DFT results

According to DFT-HSE06, Zn substituting for Nb in Cu3Nb2O8 (space group P-1) (1 in 4) (remark: not the ground state; doubtful: two programs disagree under PBEsol) has a net spin magnetic moment per cell of 3 μB.

According to DFT-r2SCAN, Pb substituting for Sc (PbSc) in scandium carbide Sc4C3 (space group I-43d, no. 220) (1 in 16) has a net spin magnetic moment per cell of 1 μB and a largest local magnetic moment (spin contribution) of 0.073 μB.

According to DFT-PBEsol, ordered HfZr0.75Ti0.25O (space group Cm, no. 8) has a calculated E_g of 0.00 eV.

According to DFT-PBEsol, a (101) slab of tetragonal Fe2B (6.4 Å film) has a nearest-neighbor distance averaged over all atoms of 2.056 angstrom, a film thickness (nucleus to nucleus) of 5.246 angstrom and a min. internuclear distance of 1.968 angstrom.

According to TM, Zr4AsSe2S3 (space group C2/m) (remark: doubtful: it includes the strain energy of another functional's geometry) has a ΔH_f of -1.50 eV/atom.

According to DFT-PBEsol, a (100) slab of intermetallic CaPd2Sn (space group Pna21, no. 33) (7.5 Å film) has a DOS near E_F (about ±0.2 eV) of 0.545 states/eV per atom.

According to HSE03+SOC, the (11-20) surface of Y2CF2 (space group P-3m1) (10.9 Å film) has an IP of 3.29 eV.

At the DSH level, Co substituting for Os (CoOs) in lithium osmium hydride Li4OsH6 (space group R-3c, no. 167) (1 in 4) shows a calculated largest energy gap near the Fermi level of 2.717 eV, a calculated occupied-unoccupied gap of 0.000 eV, a net spin magnetic moment per cell of 1 μB and a largest local magnetic moment (spin contribution) of 1.107 μB.